| compound | space group | method | result |
|---|---|---|---|
| La2RuIr3Si4 | P-4m2 | r2SCAN | optical reflectivity R at 450 nm 47 %; optical reflectivity R at 550 nm 47 %; optical reflectivity R at 633 nm 50 %; optical reflectivity R at 650 nm 51 % |
| Hf4GaSnC2 | P-6m2 | r2SCAN | L* 75; CIELAB a* 4; CIELAB b* 1; C* 4 |
| TiFePd14 | P4/mmm | r2SCAN | electric field gradient Vzz at Ti -1.10 ×10²¹ V/m²; quadrupole asymmetry parameter for titanium 0.00; magnitude of e²qQ/h at the Ti site 6.56 MHz; maximum titanium nuclear quadrupole resonance (NQR) frequency 1.40 MHz; electric field gradient Vzz at Fe -2.32 ×10²¹ V/m²; quadrupole asymmetry parameter for iron 0.00 |
| Ag2PdF6 | P-31m | HSE06 | calculated bandgap 2.27 eV |